Computed values

* (Zn, Ti)-codoped w-AlN with Zn on 16.7% and Ti on 16.7% of cation sites, (0001) film, in-plane biaxial strain +2%, a single quasi-random Al₃₂Zn₈Ti₈N₄₈ configuration: DFT (r2SCAN) (remark: not checked against measurements) static permittivity perpendicular to c (at fixed strain) 10.40, static permittivity along c (at fixed strain) 13.42